DFT results

* cluster of 5 gold atoms on hydroxylated monoclinic HfO2(-111) with terminal and bridging OH densities of 2.3 and 2.3 per nm², unreacted with the surface: DFT-PBEsol (remark: the same calculation in r2SCAN+rVV10 missed its lab check) E(heaped or upright) − E(flat-lying) 0.06 eV
* cluster of 5 Ta atoms on a MoTe2 monolayer, unreacted with the surface: r2SCAN+rVV10 (remark: this method missed its lab check; the flat form isn't level) E(heaped or upright) − E(flat-lying) -2.15 eV
* cluster of 2 Sb atoms on the 2×1-reconstructed Si(100) surface with one H adsorbed on each dimer atom, unreacted with the surface: DFT-PBEsol (remark: the same calculation in r2SCAN+rVV10 missed its lab check; rests on an intact structure that is metastable against reacting with the surface) E(heaped or upright) − E(flat-lying) -0.04 eV
* a 5-atom Re cluster on bare RuAl(110), unreacted with the surface: DFT-PBEsol (remark: the same calculation in r2SCAN+rVV10 missed its lab check) E(heaped or upright) − E(flat-lying) 0.16 eV
* In_4 on F-terminated TiN(111), F filling every site of the next N layer, unreacted with the surface: RPBE (remark: the same calculation in r2SCAN+rVV10 missed its lab check; an idealized termination) E(heaped or upright) − E(flat-lying) 0.39 eV
* clean GaAs(110) surface with an adsorbed Mn_3 cluster, unreacted with the surface: rev-vdW-DF2 (remark: the same calculation in r2SCAN+rVV10 missed its lab check; may include a change of the surface itself; an atom lies within the surface; rests on an intact structure that is metastable against reacting with the surface) E(heaped or upright) − E(flat-lying) -0.11 eV
* clean ZrN(100) surface with an adsorbed Zn_4 cluster, unreacted with the surface: DFT-PBEsol (remark: the same calculation in r2SCAN+rVV10 missed its lab check) E(heaped or upright) − E(flat-lying) 0.32 eV
* clean TaC(100) surface with an adsorbed Sb_2 cluster, unreacted with the surface: RPBE (remark: the same calculation in r2SCAN+rVV10 missed its lab check; the flat form may be barely stable, or a saddle) E(heaped or upright) − E(flat-lying) 1.14 eV
* a 5-atom Nb cluster on α-cristobalite SiO2(101) with 2.4 OSiMe3 and 2.4 OH per nm², unreacted with the surface: r2SCAN+rVV10 (remark: this method missed its lab check; may include a change of the surface itself; an atom lies within the surface; the two forms lie at unlike depths, so it's no preference of shape; rests on an intact structure that is metastable against reacting with the surface; the program warned about an electronic state; the flat form isn't level) E(heaped or upright) − E(flat-lying) -1.97 eV
* a 4-atom Mn cluster on β-Si3N4(10-10) with 4.5 NH2 and 4.5 NH per nm², unreacted with the surface: HSE06+D3(BJ)//r2SCAN+rVV10 (remark: the same calculation in r2SCAN+rVV10 missed its lab check; may include a change of the surface itself; its magnetic state differs between methods; the flat form isn't level) E(heaped or upright) − E(flat-lying) -0.27 eV
* clean RuO2(110) surface with an adsorbed Ag_4 cluster, unreacted with the surface: r2SCAN+rVV10 (remark: this method missed its lab check; the slab's magnetism may be an artefact) E(heaped or upright) − E(flat-lying) 0.48 eV
* Sn_4/Ge(100)-p(2×2), clean, asymmetric dimers, unreacted with the surface: r2SCAN+rVV10 (remark: this method missed its lab check; the flat form isn't level) E(heaped or upright) − E(flat-lying) 1.21 eV
* clean NiAl(110) surface with an adsorbed Mg_3 cluster, unreacted with the surface: r2SCAN+rVV10 (remark: this method missed its lab check) E(heaped or upright) − E(flat-lying) 1.04 eV
* cluster of 6 Re atoms on Ag(111), unreacted with the surface: RPBE (remark: the same calculation in r2SCAN+rVV10 missed its lab check) E(heaped or upright) − E(flat-lying) -1.91 eV
* cluster of 2 ruthenium atoms on the (0001) face of α-Al2O3 fluorinated with 15.3 bridging fluorine atoms per square nanometer, unreacted with the surface: r2SCAN+rVV10 (remark: this method missed its lab check) E(heaped or upright) − E(flat-lying) -0.07 eV
* 4-atom Fe nanocluster on bare Si-Co-Si-terminated CoSi2(111), unreacted with the surface: r2SCAN+rVV10 (remark: this method missed its lab check; its magnetic state differs between methods; the flat form isn't level) E(heaped or upright) − E(flat-lying) 3.17 eV